First-principles data

Within PET-OMat-S+D3(BJ) (machine-learned potential), Te<sub>2</sub>As<sub>2</sub>S (space group R-3m, No. 166) (remark: without LO-TO splitting) is found to have a top optical phonon of 249 cm⁻¹.